First-principles data

Gd$_{2}$Ti$_{2}$O$_{5}$Se$_{2}$ (space group I4/mmm, #139)
functional: PBE+U
net magnetic moment: 0.0 μB/atom